crystal  symmetry  case  experiment  theory  remark  result
theta-TaN  -  (11-20) facet, film 7.4 angstroms in thickness  TaN (phase not stated): work function 4.3 eV (film, approximate, gate metal)  DFT-PBE  -  work function 4.4 eV
rock-salt GaN  Fm-3m  neutral O interstitial, 32-atom cell, Ga-rich  -  DFT-PBEsol  doubtful: it includes the strain energy of another functional's geometry  defect formation energy 0.7 eV